Calculated properties

We ran PBEsol + Landauer transport on the MnP-type NiSi (101) twin boundary with Mo in place of Ni (1.98 solute atoms per nm²) (remark: the same calculation in r2SCAN missed its lab check on pure metals' clean boundaries; a lower structure may exist; the solute changed the boundary's structure; what a magnetic solute adds depends strongly on the functional; the functionals differ on the solute's moment; may not be converged; its magnetic state is unsure) and found that its specific resistance added to the clean boundary's is 0.5 fΩ m², its specific resistance is 2.11 fΩ m², its mean electron reflection probability is 57.1 % and its Landauer conductance per area is 0.2710 ×10¹⁵ S/m².
When Mo at the Σ5 (210)[001] symmetric tilt grain boundary in bcc W (substituting for W, 1.11 solute atoms per nm²) is calculated with PBEsol + Landauer transport (remark: the same calculation in r2SCAN missed its lab check on pure metals' clean boundaries; may not be converged), the specific resistance added to the clean boundary's is 0 fΩ m², the specific resistance is 1.33 fΩ m², the mean electron reflection probability is 55.5 % and the Landauer conductance per area is 0.4164 ×10¹⁵ S/m².
When Ti at the symmetric Σ9 (221)[1-10] tilt GB in Ir (fcc) (substituting for Ir, 4.51 solute atoms per nm²) is calculated with r²SCAN + Landauer transport (remark: this method missed its lab check on pure metals' clean boundaries; may not be converged), the specific resistance added to the clean boundary's is 0.282 fΩ m², the specific resistance is 0.917 fΩ m², the mean electron reflection probability is 64.2 % and the Landauer conductance per area is 0.7003 ×10¹⁵ S/m².
We ran LAK + Landauer transport on Ti at the Σ5(001) twist GB in fcc Al (substituting for Al, 2.51 solute atoms per nm²) (remark: the same calculation in r2SCAN missed its lab check on pure metals' clean boundaries; may not be converged) and found that its specific resistance added to the clean boundary's is 0.291 fΩ m², its specific resistance is 0.594 fΩ m², its mean electron reflection probability is 46.0 % and its Landauer conductance per area is 0.7754 ×10¹⁵ S/m².
We ran r²SCAN + Landauer transport on Co at the symmetric Σ9 (221)[1-10] tilt GB in Rh (fcc) (substituting for Rh, 1.15 solute atoms per nm²) (remark: this method missed its lab check on pure metals' clean boundaries; what a magnetic solute adds depends strongly on the functional; may not be converged) and found that its specific resistance added to the clean boundary's is 0.011 fΩ m², its specific resistance is 0.415 fΩ m², its mean electron reflection probability is 48.4 % and its Landauer conductance per area is 1.165 ×10¹⁵ S/m².
When S impurity at the hcp Ru (20-21)[1-210] symmetric tilt GB (substituting for Ru, 4.18 solute atoms per nm²) is calculated with LAK + Landauer transport (remark: the same calculation in r2SCAN missed its lab check on pure metals' clean boundaries; may not be converged), the specific resistance added to the clean boundary's is 0.237 fΩ m², the specific resistance is 0.704 fΩ m², the mean electron reflection probability is 51.4 % and the Landauer conductance per area is 0.7305 ×10¹⁵ S/m².